the gas-phase reaction [AlHCl2]2 → 2 AlHCl2
functional: a collision-limit estimate on ωB97M(2)//PBE0-D3(BJ)
remark: not checked against measurements
log10(k∞,max/s⁻¹) at 200 °C: 5.2
log10(k∞,max/s⁻¹) at 300 °C: 7.5
log10(k∞,max/s⁻¹) at 400 °C: 9.1

the gas-phase reaction Ir(CO)3 → Ir(CO)2 + CO
functional: a collision-limit estimate on PBE0-D3(BJ)
remark: not checked against measurements; spin-orbit coupling is treated only roughly
log10(k∞,max/s⁻¹) at 200 °C: -0.6
log10(k∞,max/s⁻¹) at 300 °C: 2.4
log10(k∞,max/s⁻¹) at 400 °C: 4.5

gas-phase reaction YCp3(NCMe) → YCp3 + MeCN, NCMe: acetonitrile
functional: a collision-limit estimate on ωB97M(2)//PBE0-D3(BJ)
remark: not checked against measurements
log10(k∞,max/s⁻¹) at 200 °C: 10.2
log10(k∞,max/s⁻¹) at 300 °C: 11.4
log10(k∞,max/s⁻¹) at 400 °C: 12.3

the gas-phase reaction ZnH(OEt) → ZnH + OEt
functional: a collision-limit estimate on ωB97M-V//PBE0-D3(BJ)
remark: not checked against measurements; unsure, as CCSD(T) disagrees
log10(k∞,max/s⁻¹) at 200 °C: -21.7
log10(k∞,max/s⁻¹) at 300 °C: -14.8
log10(k∞,max/s⁻¹) at 400 °C: -9.9

the gas-phase reaction W(iPr)Cl5 → WCl5 + iPr
functional: a collision-limit estimate on r²SCAN-D4//PBE0-D3(BJ)
remark: not checked against measurements; spin-orbit coupling is treated only roughly
log10(k∞,max/s⁻¹) at 200 °C: 11.7
log10(k∞,max/s⁻¹) at 300 °C: 13.0

gas-phase reaction HfCpH3 → HfCpH2 + H
functional: a collision-limit estimate on ωB97M-V//PBE0-D3(BJ)
remark: not checked against measurements
log10(k∞,max/s⁻¹) at 200 °C: -18.9
log10(k∞,max/s⁻¹) at 300 °C: -12.4
log10(k∞,max/s⁻¹) at 400 °C: -7.9

the gas-phase reaction TiF4(py) → TiF4 + pyridine, py: pyridine
functional: a collision-limit estimate on r²SCAN-D4//PBE0-D3(BJ)
remark: not checked against measurements
log10(k∞,max/s⁻¹) at 200 °C: 8.4
log10(k∞,max/s⁻¹) at 300 °C: 10.0
log10(k∞,max/s⁻¹) at 400 °C: 11.2

gas-phase reaction AsH2(iPr) → AsH2 + iPr
functional: a collision-limit estimate on PBE0-D3(BJ)
remark: not checked against measurements
log10(k∞,max/s⁻¹) at 200 °C: -7.0
log10(k∞,max/s⁻¹) at 300 °C: -2.5
log10(k∞,max/s⁻¹) at 400 °C: 0.6